[r2SCAN+rVV10] polar orthorhombic (Pca21) ZrO₂ with Mg on 6.25% of the cation sites and Mo on 6.25% of the cation sites, stress-free, one quasi-random Zr28Mg2Mo2O64 cell, single domain, axis 1 the long one and 3 along the polarization as counted from fluorite (remark: not checked against measurements): C11 = 310 GPa, C22 = 357 GPa, C33 = 354 GPa, C23 = 113 GPa, C13 = 84 GPa, C12 = 115 GPa
[GGA-PBEsol] polar orthorhombic (Pca21) ZrO₂ with Ge on 6.25% of the cation sites and Ce on 6.25% of the cation sites, stress-free, one quasi-random Zr28Ge2Ce2O64 cell, single domain, axis 1 the long one and 3 along the polarization as counted from fluorite (remark: not checked against measurements): C11 = 286 GPa, C22 = 351 GPa, C33 = 361 GPa, C23 = 129 GPa, C13 = 107 GPa, C12 = 117 GPa
[r2SCAN+rVV10] titanium-doped Hf₀.₅Zr₀.₅O₂ in the polar Pca2_1 phase, Ti on 12.5% of cation sites, (111) film at +2% biaxial strain, one quasi-random Hf14Zr14Ti4O64 cell, single domain, axis 1 the long one and 3 along the polarization as counted from fluorite (remark: not checked against measurements): C11 = 153 GPa, C22 = 330 GPa, C33 = 340 GPa, C23 = 82 GPa, C13 = 6 GPa, C12 = 29 GPa
[GGA-PBEsol] polar orthorhombic (Pca21) HfO₂ with La on 6.25% of the cation sites and compensating vacancies on 1.56% of the O sites, (111) film at +3% biaxial strain, one quasi-random Hf30La2O63 cell, single domain, axis 1 the long one and 3 along the polarization as counted from fluorite (remark: not checked against measurements): C11 = 167 GPa, C22 = 309 GPa, C33 = 318 GPa, C23 = 81 GPa, C13 = 27 GPa, C12 = 41 GPa
[HSE] polar orthorhombic (Pca21) Hf₀.₅Zr₀.₅O₂ with Y on 9.38% of the cation sites and V on 9.38% of the cation sites, stress-free, one quasi-random Hf13Zr13Y3V3O64 cell, single domain, axis 1 the long one and 3 along the polarization as counted from fluorite (remark: not checked against measurements; the polar phase is strongly distorted): C11 = 210 GPa, C22 = 336 GPa, C33 = 354 GPa, C23 = 123 GPa, C13 = 61 GPa, C12 = 82 GPa
[HSE] Ca-Nb co-doped wurtzite GaN with 25% Ca and 12.5% Nb on the cation sites, stress-free, one quasi-random Ga30Ca12Nb6N48 cell, single domain (remark: not checked against measurements): C11 = 221 GPa, C12 = 103 GPa, C13 = 80 GPa, C33 = 142 GPa, C44 = 43 GPa
[r²SCAN] polar orthorhombic (Pca21) HfO₂ with Lu on 6.25% of the cation sites and compensating vacancies on 1.56% of the O sites, (001) film at -2% biaxial strain, one quasi-random Hf30Lu2O63 cell, single domain, axis 1 the long one and 3 along the polarization as counted from fluorite (remark: not checked against measurements): C11 = 446 GPa, C22 = 413 GPa, C33 = 433 GPa, C23 = 152 GPa, C13 = 140 GPa, C12 = 196 GPa
[r²SCAN] wurtzite ZnO alloyed with Cd at 8.33% of the cation sites, (0001) film at -2% biaxial strain, one quasi-random Zn44Cd4O48 cell, single domain (remark: not checked against measurements): C11 = 203 GPa, C12 = 132 GPa, C13 = 121 GPa, C33 = 248 GPa, C44 = 31 GPa
[r2SCAN+rVV10] polar o-ZrO₂ co-doped with cation-site Al (6.25%) and anion-site Cl (3.12%), stress-free, one quasi-random Zr30Al2O62Cl2 cell, single domain, axis 1 the long one and 3 along the polarization as counted from fluorite (remark: not checked against measurements): C11 = 288 GPa, C22 = 363 GPa, C33 = 363 GPa, C23 = 119 GPa, C13 = 77 GPa, C12 = 111 GPa
[LDA] polar orthorhombic (Pca21) HfO2 with Ca on 3.12% of the cation sites and Ta on 6.25% of the cation sites, stress-free, one quasi-random Hf29Ta2CaO64 cell, single domain, axis 1 the long one and 3 along the polarization as counted from fluorite (remark: not checked against measurements): C11 = 420 GPa, C22 = 410 GPa, C33 = 393 GPa, C23 = 138 GPa, C13 = 133 GPa, C12 = 169 GPa
[GGA-PBEsol] polar orthorhombic (Pca2_1) Hf₀.₅Zr₀.₅O₂, Mg on 3.12% of cation sites, compensating O vacancies on 1.56% of O sites, uncompensated O vacancies on 1.56% of O sites, stress-free, one quasi-random Zr16Hf15MgO62 cell, single domain, axis 1 the long one and 3 along the polarization as counted from fluorite (remark: not checked against measurements): C11 = 345 GPa, C22 = 373 GPa, C33 = 367 GPa, C23 = 124 GPa, C13 = 108 GPa, C12 = 137 GPa
[GGA-PBEsol] Hf₀.₅Zr₀.₅O₂ in the polar orthorhombic (Pca2₁) phase with anion-site N (3.12%) and compensating vacancies on 1.56% of the O sites, (001) film at -2% biaxial strain, one quasi-random Hf16Zr16O61N2 cell, single domain, axis 1 the long one and 3 along the polarization as counted from fluorite (remark: not checked against measurements): C11 = 439 GPa, C22 = 392 GPa, C33 = 418 GPa, C23 = 153 GPa, C13 = 142 GPa, C12 = 198 GPa
[LDA] polar orthorhombic (Pca21) ZrO₂ with Ba on 3.12% of the cation sites and Mo on 3.12% of the cation sites, stress-free, one quasi-random Zr30BaMoO64 cell, single domain, axis 1 the long one and 3 along the polarization as counted from fluorite (remark: not checked against measurements): C11 = 349 GPa, C22 = 366 GPa, C33 = 330 GPa, C23 = 131 GPa, C13 = 109 GPa, C12 = 148 GPa
[r²SCAN] polar orthorhombic (Pca21) Hf₀.₅Zr₀.₅O₂ with Mg on 3.12% of the cation sites and Ta on 6.25% of the cation sites, stress-free, one quasi-random Zr15Hf14Ta2MgO64 cell, single domain, axis 1 the long one and 3 along the polarization as counted from fluorite (remark: not checked against measurements): C11 = 353 GPa, C22 = 395 GPa, C33 = 389 GPa, C23 = 126 GPa, C13 = 99 GPa, C12 = 134 GPa
[LDA] polar orthorhombic (Pca21) Hf₀.₅Zr₀.₅O₂ with Sr on 3.12% of the cation sites and W on 3.12% of the cation sites, stress-free, one quasi-random Hf15Zr15SrWO64 cell, single domain, axis 1 the long one and 3 along the polarization as counted from fluorite (remark: not checked against measurements): C11 = 384 GPa, C22 = 390 GPa, C33 = 365 GPa, C23 = 134 GPa, C13 = 123 GPa, C12 = 158 GPa
[r2SCAN+rVV10] polar orthorhombic (Pca21) ZrO2 with Sn on 6.25% of the cation sites, (001) film at -2% biaxial strain, one quasi-random Zr30Sn2O64 cell, single domain, axis 1 the long one and 3 along the polarization as counted from fluorite (remark: not checked against measurements): C11 = 435 GPa, C22 = 390 GPa, C33 = 401 GPa, C23 = 145 GPa, C13 = 130 GPa, C12 = 192 GPa